Simulation summary

We ran LAK on r²SCAN geometries on a Ga atom (bonded to 4 O; 2.30 Å from the defect) at interstitial H (charge -1; as H on metal; nearest metals In at 1.7 Å, Ga at 2.3 Å, Ga at 2.7 Å, Ga at 2.9 Å and Ga at 3.0 Å) in amorphous InGaO_x (In/Ga = 1/5) (remark: such values missed their lab check; a learned potential made the glass; usually not the lowest form at this charge; includes a lasting rearrangement of the glass; the sign means little, as η is near 1) and found that its quadrupole interaction constant C_Q of the ⁷¹Ga nucleus is 22.7 MHz.
When a Ga atom (bonded to 5 O at 1.82 to 2.08 Å) in amorphous In-Ga-Zn oxide (In:Ga:Zn = 2:3:1) (defect-free, quenched sample 5) is calculated with LAK on r²SCAN geometries (remark: such values missed their lab check; a learned potential made the glass), the quadrupole interaction constant C_Q of the ⁷¹Ga nucleus is 18.6 MHz.
When a Ga atom (bonded to 4 O; to 5 O without the defect; 2.47 Å from the defect) at interstitial H (charge +1; as a hydroxyl; nearest metals Ga at 2.3 Å, Ga at 2.4 Å, Ga at 2.5 Å, Ga at 2.6 Å and Ga at 3.4 Å) in amorphous GaZnO_x (Ga/Zn = 5/1) is calculated with LAK on r²SCAN geometries (remark: such values missed their lab check; a learned potential made the glass; includes a lasting rearrangement of the glass), the quadrupole interaction constant C_Q of the ⁷¹Ga nucleus is -16.7 MHz.
We ran r2SCAN on a Ga atom (bonded to 4 O; 2.59 Å from the defect) at interstitial H (charge +1; as a hydroxyl; nearest metals Ga at 2.3 Å, In at 2.4 Å, Ga at 2.6 Å, In at 3.0 Å and In at 3.4 Å) in amorphous In-Ga oxide (In:Ga = 2:1) (remark: such values missed their lab check; a learned potential made the glass) and found that its quadrupole interaction constant C_Q of the ⁷¹Ga nucleus is 10.1 MHz and its quadrupolar asymmetry parameter ηQ is 0.33.
When a Ga atom (bonded to 4 O at 1.83 to 1.88 Å) in a-In–Ga–Zn–O with cation ratio In:Ga:Zn = 1:3:6 (melt-quench model no. 5, without defects) is calculated with LAK on r²SCAN geometries (remark: such values missed their lab check; a learned potential made the glass), the quadrupole interaction constant C_Q of the ⁷¹Ga nucleus is -15.9 MHz.
We ran HSE06 on r²SCAN geometries on a Ga atom (bonded to 4 O; to 5 O without the defect; 2.21 Å from the defect) at an O vacancy (charge 0; the missing O was bonded to 2 In and 2 Ga; nearest metals In at 1.9 Å, Ga at 2.1 Å, Ga at 2.2 Å, In at 2.4 Å and Zn at 2.9 Å) in amorphous In-Ga-Zn oxide (In:Ga:Zn = 2:1:2) (remark: such values missed their lab check; a learned potential made the glass; it may ionize in a larger cell; the sign means little, as η is near 1) and found that its quadrupole interaction constant C_Q of the ⁷¹Ga nucleus is 16.2 MHz.
When a Ga atom (bonded to 4 O; 3.38 Å from the defect) at interstitial H (charge -1; as a hydroxyl; nearest metals Ga at 2.3 Å, Ga at 2.3 Å, Ga at 2.4 Å, Ga at 2.5 Å and Ga at 2.9 Å) in amorphous Ga2O3 is calculated with r2SCAN (remark: such values missed their lab check; a learned potential made the glass; metals trap two of the electrons; includes a lasting rearrangement of the glass), the quadrupole interaction constant C_Q of the ⁷¹Ga nucleus is -17.1 MHz and the quadrupolar asymmetry parameter ηQ is 0.60.
When a Ga atom (bonded to 5 O; 3.38 Å from the defect) at an O vacancy holding one H (charge -1; as H on metal; the missing O was bonded to 2 In, 1 Ga and 1 Zn; nearest metals Ga at 2.1 Å, In at 2.2 Å, Zn at 2.2 Å, In at 2.4 Å and Zn at 3.2 Å) in amorphous In-Ga-Zn oxide (In:Ga:Zn = 1:3:2) is calculated with LAK on r²SCAN geometries (remark: such values missed their lab check; a learned potential made the glass; it may ionize in a larger cell; metals trap two of the electrons, and in HSE06 such forms are almost never as stable as charge +1), the quadrupole interaction constant C_Q of the ⁷¹Ga nucleus is 12.7 MHz.
When a Ga atom (bonded to 4 O; 3.23 Å from the defect) at an O vacancy holding one H (charge +1; as H on metal; the missing O was bonded to 3 Ga; nearest metals Ga at 1.6 Å, Ga at 2.7 Å, Ga at 3.2 Å, Ga at 3.4 Å and Zn at 3.4 Å) in amorphous GaZnO_x (Ga/Zn = 2/1) is calculated with HSE06 on r²SCAN geometries (remark: such values missed their lab check; a learned potential made the glass), the quadrupole interaction constant C_Q of the ⁷¹Ga nucleus is -32.0 MHz.
We ran HSE06 on r²SCAN geometries on a Ga atom (bonded to 4 O; 3.73 Å from the defect) at an O vacancy (charge 0; the missing O was bonded to 2 In and 2 Zn; nearest metals In at 1.6 Å, Zn at 1.8 Å, In at 2.3 Å, Zn at 2.5 Å and Zn at 3.4 Å) in a-In–Ga–Zn–O with cation ratio In:Ga:Zn = 2:1:3 (remark: such values missed their lab check; a learned potential made the glass) and found that its quadrupole interaction constant C_Q of the ⁷¹Ga nucleus is -9.1 MHz.
When a Ga atom (bonded to 4 O; 3.93 Å from the defect) at interstitial H (charge -1; as H on metal; nearest metals Zn at 1.7 Å, Ga at 1.8 Å, Zn at 3.1 Å, Zn at 3.2 Å and Ga at 3.2 Å) in amorphous Ga-Zn oxide (Ga:Zn = 1:1) is calculated with HSE06 on r²SCAN geometries (remark: such values missed their lab check; a learned potential made the glass; usually not the lowest form at this charge), the quadrupole interaction constant C_Q of the ⁷¹Ga nucleus is 24.3 MHz.
We ran r2SCAN on a Ga atom (with a share of the trapped electrons; neighbours O at 1.86, 1.93 and 2.01 Å; nearest metal Ga at 2.59 Å; 2.78 Å from the defect) at interstitial H (charge -1; as a hydroxyl; nearest metals Ga at 2.5 Å, In at 2.7 Å, Ga at 2.8 Å, Ga at 3.0 Å and In at 3.1 Å) in amorphous InGaO_x (In/Ga = 1/2) (remark: such values missed their lab check; a learned potential made the glass; metals trap two of the electrons, and in HSE06 such forms are almost never as stable as charge +1; the sign means little, as η is near 1) and found that its quadrupole interaction constant C_Q of the ⁷¹Ga nucleus is 24.6 MHz and its quadrupolar asymmetry parameter ηQ is 0.90.
We ran HSE06 on r²SCAN geometries on a Ga atom (bonded to 4 O; 3.01 Å from the defect) at an O vacancy (charge 0; the missing O was bonded to 3 In; nearest metals In at 1.7 Å, In at 2.0 Å, In at 2.3 Å, Ga at 3.0 Å and Ga at 3.5 Å) in a-In–Ga–Zn–O with cation ratio In:Ga:Zn = 3:2:1 (remark: such values missed their lab check; a learned potential made the glass) and found that its quadrupole interaction constant C_Q of the ⁷¹Ga nucleus is -14.9 MHz.
When a Ga atom (bonded to 4 O at 1.82 to 1.95 Å) in amorphous InGaO_x (In/Ga = 1/1) (melt-quench model no. 5, without defects) is calculated with r²SCAN with semicore states (remark: such values missed their lab check; a learned potential made the glass), the quadrupole interaction constant C_Q of the ⁷¹Ga nucleus is 27.3 MHz.
We ran r2SCAN on a Ga atom (neighbours O at 1.89, 1.93, 1.95, 2.01 and 2.28 Å; H at 1.77 Å; nearest metal Ga at 2.97 Å; 1.77 Å from the defect) at interstitial H (charge -1; as H on metal; nearest metals Ga at 1.8 Å, In at 1.9 Å, Ga at 2.2 Å, Ga at 3.2 Å and Ga at 3.3 Å) in a-In–Ga–Zn–O with cation ratio In:Ga:Zn = 1:4:1 (remark: such values missed their lab check; a learned potential made the glass; usually not the lowest form at this charge; includes a lasting rearrangement of the glass) and found that its quadrupole interaction constant C_Q of the ⁷¹Ga nucleus is 16.7 MHz and its quadrupolar asymmetry parameter ηQ is 0.45.
When a Ga atom (bonded to 4 O; 3.14 Å from the defect) at an O vacancy (charge +2; the missing O was bonded to 1 Ga and 2 Zn; nearest metals Zn at 2.0 Å, Zn at 2.7 Å, Ga at 2.7 Å, Zn at 2.8 Å and Zn at 3.0 Å) in amorphous GaZnO_x (Ga/Zn = 1/5) is calculated with r2SCAN (remark: such values missed their lab check; a learned potential made the glass; includes a lasting rearrangement of the glass), the quadrupole interaction constant C_Q of the ⁷¹Ga nucleus is 14.9 MHz and the quadrupolar asymmetry parameter ηQ is 0.27.